Calculations on LaPt2B in P6222 with PBEsol with spin–orbit coupling yield a maximum phonon energy of 80 meV.
Calculations on Ta5Sb4 in I4/m with DFT-r2SCAN yield a maximum phonon energy of 28 meV.
With DFT-r2SCAN, we obtain for RuTe2Zr6 in P-62m, hexagonal a maximum phonon energy of 28 meV.
Calculations on Ag2Si2Yb in I4/mmm, tetragonal with PBEsol with spin–orbit coupling yield a maximum phonon energy of 60 meV.
Calculations on AlCN2Ti4 in P63/mmc, hexagonal with DFT-r2SCAN yield a maximum phonon energy of 87 meV.
Calculations on tungsten digermanide in I4/mmm, tetragonal with DFT-r2SCAN yield a maximum phonon energy of 34 meV.
Calculations on AgCa in Cmcm, orthorhombic with DFT-r2SCAN yield a maximum phonon energy of 22 meV.
With DFT-r2SCAN, we obtain for Ca2GaNi in R3m, rhombohedral a maximum phonon energy of 30 meV.